Calculated properties

Task: estimate the r²SCAN+rVV10 result for SnGeO3 [R-3] (remark: without LO-TO splitting).
Answer: highest zone-center phonon 730 cm-1

Task: estimate the PET-OMat-S (machine-learned potential) result for ScTeSe [Cm].
Answer: highest zone-centre vibration of the computed cell 267.2 cm⁻¹ and energy of mixing from ScSe2 and ScTe2 in the C2/m structure 22.25 meV/atom

Task: estimate the DFT (r2SCAN) result for Fr5CuO2Te [P4/mmm] (biaxial ε∥ = -2%, (110) plane).
Answer: theoretical smallest direct gap 0.572 eV

Q: What does PET-OMat-S (machine-learned potential) give for MgMn2Se2Te [Imm2] (constrained to the MgZn2Se2Te lattice) (remark: without LO-TO splitting)?
A: The highest zone-center phonon is 288 cm-1.